Simulation summary

formula, space group, theory, remark, formation energy from the elements [eV atom⁻¹]
cesium sodium silver fluoride Cs2NaAgF6, Fm-3m, DFT-PBEsol, -, -2.1
Sn2CGe, Cm, DFT-PBE, doubtful: it includes the strain energy of another functional's geometry, 0.6